Calculations on the ligand-exchange pathway from AlH(CH₃)Cl + SiH₄ to AlH₂Cl + SiH₃CH₃ in the gas phase with ωB97X-D3(BJ) yield an interatomic distance R(Al-H) of the newly created bond in the first product of 1.57 Å, a Mayer's bond order for the new aluminum-hydrogen bond in the first-listed product of 0.95, a net atomic charge of Al in the first product by Hirshfeld partitioning of 0.52 e, a new Si–C bond length in the second product of 1.87 Å, a Mayer bond order (MBO) of the newly formed Si–C bond in the second product of 1.10 and a net charge on Si in the second product from Hirshfeld population analysis of 0.31 e.